With DFT (PBEsol), we obtain for a (11-20) film of CaSi2 (about 8 Å thick, with Mg for the outermost Ca) a mean density of states in a window of roughly ±0.2 eV centred on EF of 0.299 states/eV per atom.
With DFT (r2SCAN), we obtain for the (010) surface of HfWO4 (Cmmm) (3.5 Å film) a mean density of states in a window of roughly ±0.2 eV centred on EF of 0.392 states/eV per atom.
Calculations on Pt₂InAs (Pmn2₁) with DFT (PBEsol) yield a mean density of states in a window of roughly ±0.2 eV centred on EF of 0.296 states/eV per atom.
With DFT (r2SCAN), we obtain for the MnSn₂ (101) surface (I4/mcm) (8.2 Å thick film) a mean density of states in a window of roughly ±0.2 eV centred on EF of 0.584 states/eV per atom, a spin polarisation near the Fermi level of -29.60 % and a maximum spin magnetic moment on a single atom of 3.483 Bohr magnetons.
With r2SCAN+D3(BJ), we obtain for LaB₆ (Pm3̄m) a mean density of states in a window of roughly ±0.2 eV centred on EF of 0.123 states/eV per atom.
Experiment gives MnSb (P63/mmc) an ordered moment of 3.3 μB (powder, for Mn, 293 K, form factor extrapolated to H = 0, neutron diffraction). Calculations on NiAs-type MnSb (P63/mmc) with DFT (PBEsol) yield a mean density of states in a window of roughly ±0.2 eV centred on EF of 0.611 states/eV per atom, a spin polarisation near the Fermi level of -5.85 % and a maximum spin magnetic moment on a single atom of 3.159 Bohr magnetons.
Calculations on the B2 FeRh (110) surface (10.5 Å thick film) with PW91 yield a mean density of states in a window of roughly ±0.2 eV centred on EF of 0.898 states/eV per atom, a spin polarisation near the Fermi level of -62.67 % and a maximum spin magnetic moment on a single atom of 3.213 Bohr magnetons.
With DFT (PBE), we obtain for GeSiCSn (R3m) a mean density of states in a window of roughly ±0.2 eV centred on EF of 0.047 states/eV per atom.